Q: What does DFT (r2SCAN) give for SrZrO3 (#62)?
A: The threshold energy for strong absorption (10 per micrometer) is 4.788 eV, the power reflection coefficient at 589 nm is 12.71 %, the optical constant n at 589 nm is 2.108, the 589 nm extinction coefficient is 0.000, the optical constant n at 193 nm is 2.455 and the 193 nm extinction coefficient is 1.055.

Q: What does r²SCAN+D3(BJ) give for As_N in AgH4WNS4 (#82) (1 in 4)?
A: The threshold energy for strong absorption (10 per micrometer) is 2.207 eV, the power reflection coefficient at 589 nm is 29.09 %, the optical constant n at 589 nm is 3.335, the 589 nm extinction coefficient is 0.149, the optical constant n at 193 nm is 1.840 and the 193 nm extinction coefficient is 1.228.

Q: What does r²SCAN50 give for Cd2Hg2MgZn5Se10 (#6)?
A: The threshold energy for strong absorption (10 per micrometer) is 4.332 eV, the power reflection coefficient at 589 nm is 16.09 %, the optical constant n at 589 nm is 2.339, the optical constant n at 193 nm is 2.784 and the 193 nm extinction coefficient is 1.141.

Q: What does DFT (PBEsol) give for BaAl2O4 (P21/m)?
A: The threshold energy for strong absorption (10 per micrometer) is 4.879 eV, the power reflection coefficient at 589 nm is 10.80 %, the optical constant n at 589 nm is 1.979, the 589 nm extinction coefficient is 0.000, the optical constant n at 193 nm is 2.357 and the 193 nm extinction coefficient is 0.349.
Measurements on BaAl2O4 (P63) find a refractive index of 1.683 (at 589 nm).